rVV10 gives NbSiCSn in P3m1 a volumetric mass density of 6.059 g/cm^3, an average nearest-neighbor distance ⟨dNN⟩ of 2.249 Å, a cell length a of 3.188 Å, a unit-cell edge length c of 23.52 Å and an average distance from the Nb site to its first coordination shell of 2.959 Å.

PET-OMAD-S (machine-learned potential) gives a freestanding sheet of MoS₂ a lowest Γ-point phonon frequency excluding acoustic modes (imaginary reported as negative) of 266.0 cm⁻¹.

PBE gives LaAlRu in Imma an electronic density of states near the Fermi level (within about 0.2 eV) of 0.675 states/eV per atom.

PBE gives LaB₆ in Pm3̄m (shear strain of +3% between the [110] and [001] directions) an electronic density of states near the Fermi level (within about 0.2 eV) of 0.139 states/eV per atom, an energy difference ΔE with respect to the unstrained lattice of 2.723 meV/atom and a shear stress component of 2.744 GPa.

PBEsol predicts that MgCdSSe in Pmm2 ((001) plane strained biaxially by -2%) has a static k value of 8.

SevenNet-0 (machine-learned potential) predicts that TaIrCo₂ in P4/mmm has a bulk elastic modulus of 227 GPa.

rVV10 gives WMoSe2Te2 in P-6m2 (+2.25% uniaxial strain along [1-100]) (remark: without LO-TO splitting) a highest Γ-point phonon frequency of 276 cm⁻¹.

PBE gives Co₄GeSi in P6̄m2 a mean atomic volume of 11 Å^3/atom.

LDA predicts that TlSe-type TlS has a lowest Γ-point phonon frequency excluding acoustic modes (imaginary reported as negative) of 10.75 cm⁻¹.

Measurements on GaN (F-43m) find a band gap of 3.3 eV (zincblende, 0 K). HSE06 predicts that zinc-blende GaN in F-43m has a calculated direct band gap of 3.044 eV.

LDA gives SnMoS₄ in P6̄m2 (remark: doubtful: the gap is so narrow that the bands may be crossed or inverted) a calculated band gap Eg of 0.0 eV.

In the lab, LiNbO3 (R3c) at ambient pressure shows an optical gap of 3.78 eV. PW91 gives paraelectric LiNbO3 in R-3c (at 16 GPa) a calculated band gap Eg of 2.8 eV.

PBEsol predicts that InAlPAs in P3m1 has a cell length a of 4.077 Å, a unit-cell edge length c of 6.691 Å, a volumetric mass density of 4.271 g/cm^3 and an average nearest-neighbor distance ⟨dNN⟩ of 2.436 Å.

PW91 predicts that NaLiTaNbO₆ in R3 has an orientationally averaged effective hole mass (harmonic average) of 2.909 m₀.

PBEsol predicts that VCr₂MoN₄ in Pmm2 has a volumetric mass density of 7.493 g/cm^3, an average nearest-neighbor distance ⟨dNN⟩ of 2.038 Å, a cell length a of 2.723 Å, a b-axis lattice constant of 5.300 Å, a unit-cell edge length c of 4.714 Å and a mean distance between the vanadium site and the 6 closest atoms of 2.050 Å.

Vashishta (force field) gives zinc-blende SiC (+1.5% [110] uniaxial strain) an energy difference ΔE with respect to the unstrained lattice of 2.361 meV/atom and a uniaxial normal stress (compression negative) of 4.834 GPa.